DFT results

At the SevenNet-0 (machine-learned potential) level, SrCaAu2Ga2 (space group P-3m1) shows a volume of 23.9 Å³/atom. According to DFT (r2SCAN), cassiterite (SnO2) (ε_biax = +3.6% in the (110) plane) has a strain normal to the (110) plane of -1.301 %. According to DFT (r2SCAN), MnCoPtNi (space group Pmmm) (remark: without LO-TO splitting) has a top optical phonon of 269 cm-1. According to DFT (LDA), Mn2OsSi (space group Pmmm) (-1.2% biaxial strain in the (100) plane) has a net moment of 0.53 μB/atom. According to DFT (PBEsol), Heusler NbRu2Ga (space group Fm-3m) has a density of states within about 0.2 eV of the Fermi level of 0.073 states/eV per atom. According to DFT (PBEsol), CaPtN (space group P4_2/mmc) has a lowest optical phonon at the zone centre (negative if imaginary) of 63.24 cm⁻¹. According to rev-vdW-DF2, V2GeSn (space group Pmm2) has a density of states within about 0.2 eV of the Fermi level of 0.765 states/eV per atom. At the DFT (PBEsol) level, SrSnSe2 (space group Cm) shows a theoretical band gap of 0.26 eV. At the DFT (r2SCAN) level, Ir2ZnGa (space group P4/mmm) shows an energy of formation of -0.39 eV/atom. According to r2SCAN+D3(BJ), InOCl (space group Pmmn) has a density of 4.736 g/cm³, a mean distance to the nearest neighbour of 2.265 Å, a lattice constant a of 3.539 Å, a lattice constant b of 4.089 Å, a lattice constant c of 8.056 Å and a mean distance from the In site to its 4 nearest neighbours of 2.188 Å. In experiments on it, the density is 4.64 g/cm³. At the DFT (PBEsol) level, SnGe3C6 (space group I-4m2) shows a density of states within about 0.2 eV of the Fermi level of 0.085 states/eV per atom. According to DFT (PBEsol), NbW3VC5 (space group P3m1) has a lowest optical phonon at the zone centre (negative if imaginary) of 88.88 cm⁻¹, a resistivity from phonons at 300 K (in the basal plane) of 32.13 μΩ cm, a resistivity from phonons at 300 K (along c) of 162.4 μΩ cm, an electron-phonon coupling constant λ of 0.590 and an electrons' mean free path at 300 K of 4.155 nm. According to MS2, GaWCN (space group P3m1) (remark: doubtful: it includes the strain energy of another functional's geometry) has an energy of formation of 0.22 eV/atom. According to DFT (r2SCAN), BeAg2TiSe4 (space group I-42m) (lattice parameters set to BeAg2TiS4 values) (remark: without LO-TO splitting) has a top optical phonon of 544 cm-1. At the PET-MAD-S 1.6 (machine-learned potential) level, Nb5W (space group C2/m) shows a bulk modulus of 121 GPa. At the PET-MAD-S 1.6 (machine-learned potential) level, ottemannite (Sn2S3) (uniaxially strained by +1.5% along [010]) (remark: without LO-TO splitting) shows a top optical phonon of 322 cm-1.